First-principles data

1. hydroxylated α-cristobalite SiO2(101) (single silanols, 4.9 OH/nm²), band of the skeletal bend at CH bonded to two C and Ru (mixed with the bend of CH bonded to two C and Ru; skeletal bend at Ru bonded to five C and two O; the higher in wavenumber of 2 such; one mode per cell) at the reacting site before the step O-Ru(C5H5)* + H2O → O-Ru(OH)* + CpH (earlier: RuCp2 binds at O-H and loses Cp as CpH), supercell cross-section 1.6 nm²: rev-vdW-DF2 (remark: not checked against measurements) absolute IR intensity A per cell (E-field perpendicular to the surface) 1.3 km/mol